Simulation summary

| Compound | Space group | Case | Method | Result |
|---|---|---|---|---|
| Ti29N30 | P3m1 | - | r²SCAN | mass per unit volume 5.37 g cm⁻³; decomposition energy (negative if stable) 39 meV/atom; cohesive energy E$_{c}$ 6.62 eV per atom; Fermi-level density of states 0.40 per eV per atom |
| orthorhombic barium orthosilicate | Pnma | (100) facet | r²SCAN | r2SCAN molecular adsorption energy of H$_{2}$ -0.11 eV |
| tetragonal Au1 Hg1 Mn1 | P4/nmm | (110) facet | r²SCAN | workfunction 4.45 eV |
| Bi2HgO4 | P21/c | ion: O, by: vacancy, directions: 1 | r2SCAN+rVV10 (on a learned potential's structures, which DFT didn't relax again where its forces were small, with any size correction from that potential's own relaxations) | diffusion barrier of oxygen vacancies along the easiest route 0.07 eV |
| orthorhombic Pd4 Si1 | Cmmm | (110) facet | r²SCAN | workfunction 4.57 eV |
| rhombohedral ordered InSe$_{0.5}$S$_{0.5}$ | R3m | - | r2SCAN+rVV10 | average volume per atom 27.9 Å^3/atom |
| hexagonal Al8 Sr1 Th3 | P6/mmm | - | r²SCAN | average volume per atom 24.2 Å^3/atom |
| tetragonal Mg3 S9 Y4 | I4$_{1}$/amd | face: (0 0 1) | r²SCAN | area-weighted mean surface energy from the Wulff construction 0.62 J m-2; dominant facet family's share of the equilibrium crystal shape (ECS) area 47 %; equilibrium morphology flatness 1.01; elongation of the equilibrium crystal habit 1; Wadell sphericity of the Wulff polyhedron 0.92; formation energy of a 5 nm nanoparticle -1.958 eV per atom |